detailed balance with unit sticking on r2SCAN+rVV10//rev-vdW-DF2 gives AlCpI2 adsorbed on Al/Co-terminated CoAl(110) (remark: the same calculation in rev-vdW-DF2 missed its lab check on binding energies; a bond is so stretched that an adsorbate may be little more than its pieces; close to its periodic image, so may depend on the cell's size; the slab's lower magnetic state isn't used) a log10 of the desorption rate constant in s⁻¹ (200 °C) of -30.5, a log10 of the desorption rate constant in s⁻¹ (300 °C) of -21.8 and a log10 of the desorption rate constant in s⁻¹ (400 °C) of -15.7.

detailed balance with unit sticking on rev-vdW-DF2 predicts that AlCl2I on the mixed aluminum/rhodium-terminated RhAl (110) surface (remark: this method missed its lab check on binding energies; a pose with a barely broken bond is lower; some starts fell apart, so it may be short-lived) has a log10 of the desorption rate constant in s⁻¹ (200 °C) of -8.0, a log10 of the desorption rate constant in s⁻¹ (300 °C) of -3.7 and a log10 of the desorption rate constant in s⁻¹ (400 °C) of -0.8.

detailed balance with unit sticking on r2SCAN+rVV10//rev-vdW-DF2 gives Al(CH$_3$)$_2$F/RuAl(100) (Al-terminated) (remark: the same calculation in rev-vdW-DF2 missed its lab check on binding energies) a log10 of the desorption rate constant in s⁻¹ (200 °C) of -3.9, a log10 of the desorption rate constant in s⁻¹ (300 °C) of 0.0 and a log10 of the desorption rate constant in s⁻¹ (400 °C) of 2.7.

detailed balance with unit sticking on rev-vdW-DF2 gives SiBrCl$_3$/TaSi$_2$(10$\bar{1}$2) (Si-terminated) (remark: this method missed its lab check on binding energies) a log10 of the desorption rate constant in s⁻¹ (200 °C) of 12.4, a log10 of the desorption rate constant in s⁻¹ (300 °C) of 13.1 and a log10 of the desorption rate constant in s⁻¹ (400 °C) of 13.5.

detailed balance with unit sticking on optB88-vdW//rev-vdW-DF2 gives HCHO adsorbed on Si-terminated HfSi(210) (axes b < c < a) (remark: the same calculation in rev-vdW-DF2 missed its lab check on binding energies) a log10 of the desorption rate constant in s⁻¹ (200 °C) of -2.3, a log10 of the desorption rate constant in s⁻¹ (300 °C) of 1.1 and a log10 of the desorption rate constant in s⁻¹ (400 °C) of 3.4.

detailed balance with unit sticking on optB88-vdW//rev-vdW-DF2 gives SiH$_3$F/MoSi$_2$(10$\bar{1}$1) (hexagonal phase, Si termination) (remark: the same calculation in rev-vdW-DF2 missed its lab check on binding energies) a log10 of the desorption rate constant in s⁻¹ (200 °C) of 11.9, a log10 of the desorption rate constant in s⁻¹ (300 °C) of 12.2 and a log10 of the desorption rate constant in s⁻¹ (400 °C) of 12.5.

detailed balance with unit sticking on RPBE//rev-vdW-DF2 predicts that CH$_3$CHCH$_2$ adsorbed on the Ru(10$\bar{1}$1) surface (remark: the same calculation in rev-vdW-DF2 missed its lab check on binding energies) has a log10 of the desorption rate constant in s⁻¹ (200 °C) of 11.4, a log10 of the desorption rate constant in s⁻¹ (300 °C) of 12.5 and a log10 of the desorption rate constant in s⁻¹ (400 °C) of 13.2.

detailed balance with unit sticking on rev-vdW-DF2 gives the SiH$_3$Cl adsorbate on (021)-oriented C49 TiSi$_2$ terminated by its Si plane (lattice constants a < c < b) (remark: this method missed its lab check on binding energies) a log10 of the desorption rate constant in s⁻¹ (200 °C) of 12.1, a log10 of the desorption rate constant in s⁻¹ (300 °C) of 12.7 and a log10 of the desorption rate constant in s⁻¹ (400 °C) of 13.1.

detailed balance with unit sticking on r2SCAN+rVV10//rev-vdW-DF2 gives CO$_2$ adsorbed on Al-terminated γ-TiAl(110) (remark: the same calculation in rev-vdW-DF2 missed its lab check on binding energies; the slab's lower magnetic state isn't used) a log10 of the desorption rate constant in s⁻¹ (200 °C) of 3.2, a log10 of the desorption rate constant in s⁻¹ (300 °C) of 5.5 and a log10 of the desorption rate constant in s⁻¹ (400 °C) of 7.1.

detailed balance with unit sticking on r2SCAN+rVV10//rev-vdW-DF2 predicts that Si$_2$Cl$_6$ adsorbed on the (010) surface of NiSi with mixed Ni/Si termination (lattice parameters b < a < c) (remark: the same calculation in rev-vdW-DF2 missed its lab check on binding energies) has a log10 of the desorption rate constant in s⁻¹ (200 °C) of 10.8, a log10 of the desorption rate constant in s⁻¹ (300 °C) of 11.8 and a log10 of the desorption rate constant in s⁻¹ (400 °C) of 12.5.

detailed balance with unit sticking on RPBE//rev-vdW-DF2 gives AlF$_3$ adsorbed on the W(110) surface (remark: the same calculation in rev-vdW-DF2 missed its lab check on binding energies) a log10 of the desorption rate constant in s⁻¹ (200 °C) of 3.3, a log10 of the desorption rate constant in s⁻¹ (300 °C) of 5.6 and a log10 of the desorption rate constant in s⁻¹ (400 °C) of 7.1.

detailed balance with unit sticking on RPBE//rev-vdW-DF2 gives AlHBr$_2$ adsorbed on the Mo(110) surface (remark: the same calculation in rev-vdW-DF2 missed its lab check on binding energies; some starts fell apart, so it may be short-lived) a log10 of the desorption rate constant in s⁻¹ (200 °C) of -3.2, a log10 of the desorption rate constant in s⁻¹ (300 °C) of 0.3 and a log10 of the desorption rate constant in s⁻¹ (400 °C) of 2.7.

detailed balance with unit sticking on r2SCAN+rVV10//rev-vdW-DF2 gives SiCl$_3$OCH(CH$_3$)$_2$ on the Si/Ti-terminated (0001) surface of Ti$_5$Si$_3$ (remark: the same calculation in rev-vdW-DF2 missed its lab check on binding energies; run without spin, with rev-vdW-DF2's change with spin added; the program warned about an electronic state; some starts fell apart, so it may be short-lived) a log10 of the desorption rate constant in s⁻¹ (200 °C) of -8.6, a log10 of the desorption rate constant in s⁻¹ (300 °C) of -4.0 and a log10 of the desorption rate constant in s⁻¹ (400 °C) of -0.8.

detailed balance with unit sticking on r2SCAN+rVV10//rev-vdW-DF2 gives O$_2$ adsorbed on the Ir(211) surface (remark: the same calculation in rev-vdW-DF2 missed its lab check on binding energies) a log10 of the desorption rate constant in s⁻¹ (200 °C) of -9.8, a log10 of the desorption rate constant in s⁻¹ (300 °C) of -5.3 and a log10 of the desorption rate constant in s⁻¹ (400 °C) of -2.1.

detailed balance with unit sticking on r2SCAN+rVV10//rev-vdW-DF2 predicts that N2H4 adsorbed on Rh(211) (remark: the same calculation in rev-vdW-DF2 missed its lab check on binding energies; the slab's lower magnetic state isn't used) has a log10 of the desorption rate constant in s⁻¹ (200 °C) of -3.3, a log10 of the desorption rate constant in s⁻¹ (300 °C) of 0.2 and a log10 of the desorption rate constant in s⁻¹ (400 °C) of 2.6.

detailed balance with unit sticking on r2SCAN+rVV10//rev-vdW-DF2 predicts that SiHI$_3$/Mo$_3$Si(110) (Si-terminated) (remark: the same calculation in rev-vdW-DF2 missed its lab check on binding energies) has a log10 of the desorption rate constant in s⁻¹ (200 °C) of -5.7, a log10 of the desorption rate constant in s⁻¹ (300 °C) of -1.8 and a log10 of the desorption rate constant in s⁻¹ (400 °C) of 1.0.

detailed balance with unit sticking on rev-vdW-DF2 gives AlF$_3$ on the Al/Ir-terminated (110) surface of IrAl (remark: this method missed its lab check on binding energies) a log10 of the desorption rate constant in s⁻¹ (200 °C) of -5.6, a log10 of the desorption rate constant in s⁻¹ (300 °C) of -1.7 and a log10 of the desorption rate constant in s⁻¹ (400 °C) of 1.0.

detailed balance with unit sticking on optB88-vdW//rev-vdW-DF2 predicts that BCl$_3$ adsorbed on the Ni(111) surface (remark: the same calculation in rev-vdW-DF2 missed its lab check on binding energies) has a log10 of the desorption rate constant in s⁻¹ (200 °C) of 5.0, a log10 of the desorption rate constant in s⁻¹ (300 °C) of 6.9 and a log10 of the desorption rate constant in s⁻¹ (400 °C) of 8.2.

detailed balance with unit sticking on RPBE//rev-vdW-DF2 predicts that Ni(tmeda)Cl2 adsorbed on Ni-terminated δ-Ni2Si(100) (axes b < a < c) (tmeda: tetramethylethylenediamine) (remark: the same calculation in rev-vdW-DF2 missed its lab check on binding energies; may be bound too weakly, as this method favours another spin) has a log10 of the desorption rate constant in s⁻¹ (200 °C) of 9.1, a log10 of the desorption rate constant in s⁻¹ (300 °C) of 10.6 and a log10 of the desorption rate constant in s⁻¹ (400 °C) of 11.6.

detailed balance with unit sticking on RPBE//rev-vdW-DF2 predicts that CH2CCH2 adsorbed on Co(0001) (remark: the same calculation in rev-vdW-DF2 missed its lab check on binding energies; the program warned about an electronic state) has a log10 of the desorption rate constant in s⁻¹ (200 °C) of 10.8, a log10 of the desorption rate constant in s⁻¹ (300 °C) of 11.9 and a log10 of the desorption rate constant in s⁻¹ (400 °C) of 12.6.

detailed balance with unit sticking on rev-vdW-DF2 predicts that RhCl(CO)$_2$/RhSi(011) (MnP-type, Si-terminated, axes b < a < c) (remark: this method missed its lab check on binding energies) has a log10 of the desorption rate constant in s⁻¹ (200 °C) of -18.5, a log10 of the desorption rate constant in s⁻¹ (300 °C) of -12.1 and a log10 of the desorption rate constant in s⁻¹ (400 °C) of -7.7.

detailed balance with unit sticking on RPBE//rev-vdW-DF2 gives surface-bound NO on PtSi (011) in the b < a < c axis setting, Si-terminated (remark: the same calculation in rev-vdW-DF2 missed its lab check on binding energies) a log10 of the desorption rate constant in s⁻¹ (200 °C) of 8.6, a log10 of the desorption rate constant in s⁻¹ (300 °C) of 10.0 and a log10 of the desorption rate constant in s⁻¹ (400 °C) of 11.0.

detailed balance with unit sticking on rev-vdW-DF2 predicts that CH$_3$ on the Co/Si-terminated (110) surface of CoSi$_2$ (remark: this method missed its lab check on binding energies) has a log10 of the desorption rate constant in s⁻¹ (200 °C) of -6.7, a log10 of the desorption rate constant in s⁻¹ (300 °C) of -2.7 and a log10 of the desorption rate constant in s⁻¹ (400 °C) of 0.1.

detailed balance with unit sticking on optB88-vdW//rev-vdW-DF2 gives the TaBr$_4$ adsorbate on an ε-TaN(10$\bar{1}$1) slab with N termination (remark: the same calculation in rev-vdW-DF2 missed its lab check on binding energies; some starts fell apart, so it may be short-lived) a log10 of the desorption rate constant in s⁻¹ (200 °C) of -38.6, a log10 of the desorption rate constant in s⁻¹ (300 °C) of -28.6 and a log10 of the desorption rate constant in s⁻¹ (400 °C) of -21.7.